First-principles data

With PET-OMat-S (machine-learned potential), we obtain for a nanosheet of antimony triiodide (strained +0.8% along both in-plane axes) a lowest q = 0 optical phonon frequency ν_opt (minus sign if imaginary) of 27.31 cm⁻¹.
With PBEsol, we obtain for YSc2N3 (space group No. 71) (uniaxial [100] strain of +1%) a lowest q = 0 optical phonon frequency ν_opt (minus sign if imaginary) of 127.3 cm⁻¹.
Calculations on LaAgZnAs2 (space group No. 156) ([1-100], [0001] shear strain component = +5.4%) with PBE yield a lowest q = 0 optical phonon frequency ν_opt (minus sign if imaginary) of 62.38 cm⁻¹.
Calculations on cubic hafnia with PBEsol yield a lowest q = 0 optical phonon frequency ν_opt (minus sign if imaginary) of 237.8 cm⁻¹ and an average ε_∞ of 5.229. Experiment gives HfO2 (phase not stated) an electronic permittivity of 4 (from refractive index squared).